Crystal, Space group, System, Method, Result
CuTlTe, Pnma, -, r²SCAN, ε_∞ 20.45
ScSb2S4I, C2/m, no spin, r2SCAN+rVV10, V/N 25.9 Å3/atom